{"compound": "V2Te3", "space_group": "P21/m", "method": "r2SCAN", "states at Fermi level with spin-orbit coupling [per eV per atom]": 0.18}
{"compound": "Au1 In1 Pr1", "space_group": "P-62m, #189", "method": "r2SCAN", "states at Fermi level with spin-orbit coupling [per eV per atom]": 0.46}
{"compound": "NpCmPo6", "space_group": "Amm2", "method": "r²SCAN+rVV10", "states at Fermi level with spin-orbit coupling [per eV per atom]": 0.34}
{"compound": "Ca2MgIr4P3", "space_group": "P-4m2", "method": "r2SCAN", "states at Fermi level with spin-orbit coupling [per eV per atom]": 0.34, "cohesive energy with spin-orbit coupling [eV/atom]": 4.99}
{"compound": "In3 La4 Sn1", "space_group": "Pmm2, #25", "method": "r2SCAN", "states at Fermi level with spin-orbit coupling [per eV per atom]": 0.63}
{"compound": "Th3BSe2", "space_group": "C2/m", "method": "r²SCAN+rVV10", "states at Fermi level with spin-orbit coupling [per eV per atom]": 0.38}
{"compound": "Bi1 Ti2", "space_group": "I4/mmm, #139", "method": "r2SCAN", "states at Fermi level with spin-orbit coupling [per eV per atom]": 0.58}
{"compound": "B1 Hf1 Rh3", "space_group": "Pm-3m, #221", "method": "r2SCAN", "states at Fermi level with spin-orbit coupling [per eV per atom]": 0.009, "cohesive energy with spin-orbit coupling [eV/atom]": 6.41}
{"compound": "Y2Ir3Zn", "space_group": "R-3m", "method": "r2SCAN", "states at Fermi level with spin-orbit coupling [per eV per atom]": 0.79, "cohesive energy with spin-orbit coupling [eV/atom]": 5.58}
{"compound": "La3SbI3", "space_group": "I4132", "method": "r²SCAN+rVV10", "states at Fermi level with spin-orbit coupling [per eV per atom]": 0.58}
{"compound": "PtCuAuZn", "space_group": "Pmmm", "method": "r2SCAN", "states at Fermi level with spin-orbit coupling [per eV per atom]": 0.20}
{"compound": "I1 Pd1 Te1", "space_group": "P4₂/mmc, #131", "method": "r²SCAN+rVV10", "states at Fermi level with spin-orbit coupling [per eV per atom]": 0.32}
{"compound": "Ba4 Mn1 O12 Pa3", "space_group": "Im-3m, #229", "method": "r2SCAN", "states at Fermi level with spin-orbit coupling [per eV per atom]": 0.65}
{"compound": "Hf3 P4 V4", "space_group": "Immm, #71", "method": "r2SCAN", "states at Fermi level with spin-orbit coupling [per eV per atom]": 0.58, "cohesive energy with spin-orbit coupling [eV/atom]": 5.61}
{"compound": "Fe4 Pt1 Ti5", "space_group": "P4/mmm, #123", "method": "r2SCAN", "states at Fermi level with spin-orbit coupling [per eV per atom]": 0.62, "cohesive energy with spin-orbit coupling [eV/atom]": 5.04}
{"compound": "Ni1 Pt1 Sc2", "space_group": "Fm-3m, #225", "method": "r2SCAN", "states at Fermi level with spin-orbit coupling [per eV per atom]": 0.60, "cohesive energy with spin-orbit coupling [eV/atom]": 5.33}
{"compound": "Cl6 Cu1 Sn1 Tl2", "space_group": "Fm-3m, #225", "method": "r²SCAN+rVV10", "states at Fermi level with spin-orbit coupling [per eV per atom]": 0.12}
{"compound": "I6 Mn1 V1", "space_group": "C2/m, #12", "method": "r²SCAN+U+rVV10", "states at Fermi level with spin-orbit coupling [per eV per atom]": 0.69}
{"compound": "Ba6 N1 Pd1 Sb2", "space_group": "P2₁/c, #14", "method": "r²SCAN+rVV10", "states at Fermi level with spin-orbit coupling [per eV per atom]": 0.22}
{"compound": "Hf1 Rh4 Sc2 Zn1", "space_group": "R-3m, #166", "method": "r2SCAN", "states at Fermi level with spin-orbit coupling [per eV per atom]": 0.23, "cohesive energy with spin-orbit coupling [eV/atom]": 5.53}
{"compound": "Hf1 Mg1 Zn2", "space_group": "P4/mmm, #123", "method": "r2SCAN", "states at Fermi level with spin-orbit coupling [per eV per atom]": 0.34, "cohesive energy with spin-orbit coupling [eV/atom]": 2.86}
{"compound": "Zr3Ir2Si3", "space_group": "Cmcm", "method": "r2SCAN", "states at Fermi level with spin-orbit coupling [per eV per atom]": 0.58, "cohesive energy with spin-orbit coupling [eV/atom]": 6.54}
{"compound": "Hf8Zr3", "space_group": "R-3m", "method": "r2SCAN", "states at Fermi level with spin-orbit coupling [per eV per atom]": 1.37, "cohesive energy with spin-orbit coupling [eV/atom]": 5.82}
{"compound": "Ni1 Pt1 Zn2", "space_group": "P4/mmm, #123", "method": "r2SCAN", "states at Fermi level with spin-orbit coupling [per eV per atom]": 0.30, "cohesive energy with spin-orbit coupling [eV/atom]": 3.59}
{"compound": "Nb2Mn3Ir", "space_group": "C2/m", "method": "r2SCAN", "states at Fermi level with spin-orbit coupling [per eV per atom]": 0.90, "cohesive energy with spin-orbit coupling [eV/atom]": 5.07}
{"compound": "Ag1 Au1 Ni1", "space_group": "P4/nmm, #129", "method": "r2SCAN", "states at Fermi level with spin-orbit coupling [per eV per atom]": 0.59}
{"compound": "Ba3 In1 O9 Pu2", "space_group": "P-3m1, #164", "method": "r2SCAN", "states at Fermi level with spin-orbit coupling [per eV per atom]": 0.25}
{"compound": "Hf1 Ir6 Ru1", "space_group": "P4/mmm, #123", "method": "r2SCAN", "states at Fermi level with spin-orbit coupling [per eV per atom]": 0.75, "cohesive energy with spin-orbit coupling [eV/atom]": 6.70}
{"compound": "Ag2 Au9 Ge1", "space_group": "P4/mmm, #123", "method": "r2SCAN", "states at Fermi level with spin-orbit coupling [per eV per atom]": 0.37}
{"compound": "Au1 Hf1 Zn1", "space_group": "P6₃/mmc, #194", "method": "r2SCAN", "states at Fermi level with spin-orbit coupling [per eV per atom]": 0.39}
{"compound": "Ca3Pt2Ga3", "space_group": "Cmcm", "method": "r2SCAN", "states at Fermi level with spin-orbit coupling [per eV per atom]": 0.54}
{"compound": "Cu3 La2 Sn1", "space_group": "Fmmm, #69", "method": "r2SCAN", "states at Fermi level with spin-orbit coupling [per eV per atom]": 0.68}